Simulation summary

When a neutral Ge atom on Ga's site in clean GaN(000-1)-(2×2) with Ga adatoms (cell cross-section 1.05 nm² parallel to the surface) is calculated with rev-vdW-DF2//r2SCAN+rVV10 (remark: r2SCAN+rVV10 missed its lab check; the polar slab has an unscreened field; the reference has a trapped carrier, so it depends on that one's depth), the segregation energy from the sixth atomic layer to an adatom's place (negative if favourable) is -0.01 eV, the segregation energy from the sixth atomic layer to the second atomic layer (negative if favourable) is -0.64 eV and the segregation energy from the sixth atomic layer to the fourth atomic layer (negative if favourable) is -0.17 eV.